[DFT (r2SCAN)] Na3RhN6O12 (space group R-3m): in-plane (ab) hole effective mass = 3.1 m_0, hole eff. mass (c direction) = 1.9 m_0
[r2SCAN+rVV10] DyI3 (space group C2/m): m* of holes at 13° from the normal to (001) = 0.65 m_0, valence-band hole effective mass at an angle of 13° to a = 1.8 m_0, effective hole mass parallel to b = 4.0 m_0